crystal, system, theory, remark, result
pristine W(110), "reaction AlEt3 → AlEt2* + Et* (AlEt3 = triethylaluminium) at a full inhibitor layer of aniline (bound by aniline → C6H6N* + ½ H2; 2.0 per nm²), less one molecule per cell,, 1.48 nm² slab cell, gas phase at 10 Pa", transition-state theory on optB88-vdW//r2SCAN+rVV10, not checked against measurements; an unconfirmed saddle; with estimated vibrations, log10 of the rate constant of the reaction from the adsorbed state in s⁻¹ (250 °C) 11.6
Si(100)-(2×1):H with one H per dimer atom, "reaction HfCpCl3 → Hf(C5H5)Cl2* + Cl* (opening one of the surface's Si-Si bonds; HfCpCl3 = trichloro(cyclopentadienyl)hafnium), 1.18 nm² slab cell, gas phase at 10 Pa", transition-state theory on HSE06-D3(BJ)//r2SCAN+rVV10, r2SCAN+rVV10 missed its lab check on sticking probabilities; with estimated vibrations, log10 of the rate constant of the reaction from the adsorbed state in s⁻¹ (250 °C) -4.6
amorphous SiO2 with 4.1×10¹⁴ OH/cm², "reaction O-H* + HfCl4 → O-HfCl3* + HCl at a full inhibitor layer of methanesulfonic acid (bound by MeSO3H + OH* → CH3SO3* + H2O; 3.4 per nm²), 1.45 nm² slab cell, gas phase at 10 Pa", transition-state theory on rev-vdW-DF2//r2SCAN+rVV10, not checked against measurements; one patch of a glass that a learned potential made; the slab has a lower form; with estimated vibrations, log10 of the rate constant of the reaction from the adsorbed state in s⁻¹ (250 °C) -1.9
amorphous HfO2 with 6.7 OH per nm², "reaction [C4H9S]* + Hf(NEtMe)4 → NEtMe* + [C4H9S]Hf(NEtMe)3 (Hf(NEtMe)4 = tetrakis(ethylmethylamido)hafnium) at a full inhibitor layer of butanethiol (bound by BuSH + OH* → C4H9S* + H2O; 3.3 per nm²), less one molecule per cell,, 1.19 nm² cell, gas at 10 Pa", transition-state theory on HSE06-D3(BJ)//r2SCAN+rVV10, not checked against measurements; an unconfirmed saddle; one patch of a glass that a learned potential made; with estimated vibrations, log10 of the rate constant of the reaction from the adsorbed state in s⁻¹ (250 °C) -4.4
"OH- and NH-terminated β-Si3N4(0001) (6.0 OH/nm², 6.0 NH/nm²)", "reaction O-[C3H9Si]* + Ru(EtCp)2 → O-Ru(EtCp)* + [C3H9Si]EtCp (Ru(EtCp)2 = bis(ethylcyclopentadienyl)ruthenium) at a full inhibitor layer of (dimethylamino)trimethylsilane (bound by SiMe3(NMe2) + H* → SiC3H9* + C2H7N; 2.0 per nm²), 1.50 nm² slab cell, gas phase at 10 Pa", transition-state theory on optB88-vdW//r2SCAN+rVV10, "not checked against measurements; from a constrained structure, not a true saddle; the slab has a lower form; with estimated vibrations", log10 of the rate constant of the reaction from the adsorbed state in s⁻¹ (250 °C) -37.0
bare Ru(0001), "reaction [C8H10N]* + Hf(NMe2)4 → NMe2* + [C8H10N]Hf(NMe2)3* (Hf(NMe2)4 = tetrakis(dimethylamido)hafnium) at a full inhibitor layer of N,N-dimethylaniline (bound by PhNMe2 → C8H10N* + ½ H2; 1.9 per nm²), 1.57 nm² cell, gas at 10 Pa", transition-state theory on optB88-vdW//r2SCAN+rVV10, "not checked against measurements; a structure isn't fully relaxed; from a constrained structure, not a true saddle; with estimated vibrations", log10 of the rate constant of the reaction from the adsorbed state in s⁻¹ (250 °C) -32.7
bare TiSi2(001) in the C54 phase, "reaction [C5H4N]* + Ru(tmm)(CO)3 → [C5H4N]Ru(tmm)(CO)2* + CO (Ru(tmm)(CO)3 = tricarbonyl(trimethylenemethane)ruthenium) at a full inhibitor layer of pyridine (bound by pyridine → C5H4N* + H*; 3.8 per nm²), 1.57 nm² slab cell, gas phase at 10 Pa", transition-state theory on optB88-vdW//r2SCAN+rVV10, "not checked against measurements; from a constrained structure, not a true saddle; the slab has a lower form; with estimated vibrations", log10 of the rate constant of the reaction from the adsorbed state in s⁻¹ (250 °C) -29.1
amorphous TiO2 with 4.1×10¹⁴ OH/cm², "reaction O-H* + MoO2Cl2 → O-MoO2Cl* + HCl at a full inhibitor layer of butylphosphonic acid (bound by BuPO3H2 + OH* → PC4H10O3* + H2O; 3.4 per nm²), 1.46 nm² slab cell, gas phase at 10 Pa", transition-state theory on rev-vdW-DF2//r2SCAN+rVV10, not checked against measurements; a higher saddle may lie on the way; an unconfirmed saddle; one patch of a glass that a learned potential made; with estimated vibrations, log10 of the rate constant of the reaction from the adsorbed state in s⁻¹ (400 °C) -8.8